* RaTe [Pm-3m]: r²SCAN+rVV10 net magnetic moment 0.00 μB/atom
* Al4SbSiTe3 [C2/m]: r²SCAN+D4 net magnetic moment 0.00 μB/atom
* K2TiSb2S6 [P-3]: r²SCAN+rVV10 net magnetic moment 0.00 μB/atom
* Mg2Pd6Si (magnesium palladium silicide) [Fm-3m]: r2SCAN net magnetic moment 0.00 μB/atom